Calculated properties

crystal, symmetry, case, functional, remark, result
rutile GeO2, P42/mnm, "Cu on Ge's site, charge -2, spin 1/2, about C2h symmetry, nucleus: Ge with 6 O at 1.83 to 1.96 Å, 3.38 Å from the atom with the most spin, mean of 2 alike", DD-PBE0 on HSE06 geometries, the isotropic part lacks core polarization, a_iso(⁷³Ge) -2.22 MHz; ⁷³Ge anisotropic hf coupling A_aniso (A∥ = A_iso + 2A_aniso) -0.19 MHz
amorphous Ga-Zn oxide (Ga:Zn = 1:1), -, "O atom (bonded to 1 Ga and 3 Zn at 1.89 to 2.08 Å), defect-free, quenched sample 4", HSE06 on r2SCAN geometries, such values missed their lab check; a learned potential made the glass, ¹⁷O C_Q -2.91 MHz
amorphous ternary oxide containing gallium and zinc in a mole ratio of 5 to 1, -, "Ga atom (neighbours O at 1.78, 1.85, 1.86 and 1.88 Å; nearest metal Ga at 3.05 Å; 2.3 Å from the defect) at an O vacancy with two H 3.8 and 4.0 Å away (charge +1; as unbonded H and H on metal; the missing O was bonded to 3 Ga; the metals nearest to the vacant site are Ga at 1.7 Å, Ga at 2.1 Å, Ga at 2.5 Å, Ga at 3.0 Å and Ga at 3.4 Å)", r2SCAN, a learned potential made the glass; this method's Ga and In couplings were 30 to 70% too small in two measured radicals; the isotropic part lacks core polarization; this form is never the stable one in HSE06, isotropic hyperfine parameter for ⁶⁹Ga -111 MHz; smallest-magnitude principal value of the ⁶⁹Ga hyperfine tensor -106 MHz; ⁶⁹Ga HFC tensor principal value of intermediate magnitude -112 MHz; largest-magnitude principal component of the gallium-69 hyperfine interaction -114 MHz
amorphous-phase LaAlO3, -, "reaction La-O + H2 → La-H + H-O of one molecule with one La-O bond, at one 2.22 Å bond picked for a low product, with the attacked La bonded to 6 O, and the leaving O to 3 La at angles of 118° and 127° to the bond", transition-state theory on r2SCAN+rVV10, not checked against measurements; a learned potential made the glass; the attacked bond doesn't fully break; no tunnelling or back reaction, "log10 of the pre-exponential factor in s⁻¹ at 25 °C, including the zero-point contribution 13.7; log10 of the pre-exponential factor in s⁻¹ at 400 °C, including the zero-point contribution 13.1; log10 of the pre-exponential factor in s⁻¹ at 900 °C, including the zero-point contribution 12.9"
alpha-Si3N4, P31c, "Ti on Si's site, on the 6c site with 4 N neighbours at a mean 1.74 Å, in the growth that favours it most, with chemical potentials relative to the elements of -2.87 eV for Ti and -1.6 eV for Si", r2SCAN with HSE06 band edges, the defect may not keep this charge in a larger cell; an unsure finite-size correction; not checked against measurements, "formation energy (charge -4, Fermi level at VBM) 23.45 eV"
scandium mononitride, Fm-3m, "in tension along [111], other stresses relaxed", RPBE, past the first instability in r2SCAN, "σ_true (tension, ε = 25%) 70.8 GPa; σ_true (tension, ε = 27.5%) 73.7 GPa; σ_true (tension, ε = 30%) 76.1 GPa; σ_true (tension, ε = 32.5%) 77.1 GPa; σ_true (tension, ε = 35%) 78.4 GPa; σ_true (tension, ε = 37.5%) 78.5 GPa"
cubic diamond (carbon), -, "substitutional Be neighboring substitutional O, charge -1, spin 1/2, about Cs symmetry, nucleus: O with 2 C at 1.45 Å and 1 Be at 1.62 Å, part of the defect, 2.07 Å from the atom with the most spin", r2SCAN on HSE06 geometries, "the sign means little, as η is near 1", ¹⁷O quadrupolar coupling constant C_Q -11.0 MHz
the reaction Al(C2H5)3* + CuCl* → Al(C2H5)3Cl* + Cu* on Al/Cu-terminated η2-CuAl(001) (axes b < c < a), -, -, optB88-vdW//rev-vdW-DF2, "the same calculation in rev-vdW-DF2 missed its lab check; only an estimate, as no saddle converged", E_a relative to separately adsorbed reactants 0.69 eV